Simulation summary

[HSE06] O3RaSi (space group P212121): calculated lowest direct bandgap = 5.88 eV, calculated band gap in the presence of spin-orbit coupling = 5.72 eV, calculated Eg^dir (with SOC) = 5.87 eV
[HSE06] Br2Ge2O (space group C2/m): calculated lowest direct bandgap = 3.46 eV, calculated band gap in the presence of spin-orbit coupling = 3.37 eV
[r2SCAN+rVV10] C6H10Cl2Cu2N2O2 (space group C2/c): calculated lowest direct bandgap = 3.09 eV
[HSE06] F7NpRb3 (space group Cm): calculated lowest direct bandgap = 4.26 eV
[HSE06] K3SrCe2S6 (space group C2/m): calculated lowest direct bandgap = 0.33 eV
[HSE06] F4InV (space group C2/c): calculated lowest direct bandgap = 2.14 eV
[r2SCAN+rVV10] C13H14N4S (space group Pc): calculated lowest direct bandgap = 3.22 eV
[HSE06] Ag2F7Si (space group C2/c): calculated lowest direct bandgap = 1.34 eV
[r2SCAN] CuPtTaO6 (space group P42nm): calculated lowest direct bandgap = 0.39 eV, calculated band gap in the presence of spin-orbit coupling = 0.31 eV
[HSE06] C2H4N4O (space group P21/c): calculated lowest direct bandgap = 5.39 eV, calculated band gap in the presence of spin-orbit coupling = 5.39 eV
[HSE06] spinel cobalt ferrite (space group Fd-3m): calculated lowest direct bandgap = 2.43 eV
[r2SCAN] Cd2CuNpO6 (space group C2/m): calculated lowest direct bandgap = 1.40 eV, calculated band gap in the presence of spin-orbit coupling = 0.92 eV
[HSE06] GaO7RbSe2 (space group R-3m): calculated lowest direct bandgap = 4.50 eV, calculated band gap in the presence of spin-orbit coupling = 4.46 eV
[HSE06] N6Na3Pa2Ta (space group C2/m): calculated lowest direct bandgap = 2.75 eV, calculated band gap in the presence of spin-orbit coupling = 2.41 eV, calculated Eg^dir (with SOC) = 2.67 eV
[HSE06] švenekite (calcium dihydrogen arsenate): calculated lowest direct bandgap = 6.15 eV, calculated band gap in the presence of spin-orbit coupling = 6.09 eV
[r2SCAN] AgO6VW (space group P-31c): calculated lowest direct bandgap = 0.85 eV, calculated band gap in the presence of spin-orbit coupling = 0.65 eV